DFT results

When gaseous MgH(NEt2) (name: (diethylamido)hydridomagnesium) is calculated with ωB97M-V//ωB97X-D3(BJ) (remark: the ion is at best metastable), the magnesium 3s content of the orbital containing the added electron in the relaxed negative ion is 42 %, the hydrogen 1s content of the orbital containing the added electron in the relaxed negative ion is 14 %, the added-electron orbital character not attributable to occupied free-atom shells (geometry-optimized anion) is 40 % and the rms radius of the added electron's orbital at the anion equilibrium geometry is 2.6 Å.